Computed values

GaSiSe(0001) surface (#166) by r2SCAN+rVV10 → γ<sub>surf</sub> 0.1 J m-2
TcCuAl<sub>2</sub>(100) surface (#123) by DFT-r2SCAN → γ<sub>surf</sub> 2.1 J m-2
Ba<sub>2</sub>NpNbO<sub>6</sub>(100) surface (#12) by DFT-r2SCAN (remark: perhaps lowered by a distortion) → γ<sub>surf</sub> 0.9 J m-2
Sc<sub>3</sub>Ag<sub>4</sub>Al<sub>4</sub>(101) surface (#71) by DFT (LDA) → γ<sub>surf</sub> 1.5 J m-2
Ga<sub>2</sub>Se<sub>5</sub>(10-1) surface (#12) by r2SCAN+rVV10 → γ<sub>surf</sub> 0.2 J m-2
Zn16Si16Sb31As (C2), (20-1) surface by DFT-r2SCAN (remark: may be polar) → γ<sub>surf</sub> 0.7 J m-2
Ta<sub>6</sub>Mo<sub>5</sub>Fe(001) surface (#71) by DFT-r2SCAN → γ<sub>surf</sub> 2.8 J m-2
RuGa2 (Fm-3m), (111) surface by r2SCAN+rVV10 → γ<sub>surf</sub> 1.4 J m-2
Nb<sub>3</sub>WSe<sub>8</sub>(0001) surface (#194) by r2SCAN+rVV10 → γ<sub>surf</sub> 0.2 J m-2
Cu<sub>2</sub>GaBSe<sub>4</sub>(110) surface (#82) by r2SCAN+rVV10 → γ<sub>surf</sub> 0.5 J m-2
AgHg<sub>2</sub>GaSe<sub>4</sub>(101) surface (#121) by DFT-r2SCAN (remark: perhaps lowered by a distortion) → γ<sub>surf</sub> 0.2 J m-2
YCrTeO<sub>6</sub>(0001) surface (#163) by r2SCAN+U → γ<sub>surf</sub> 1.5 J m-2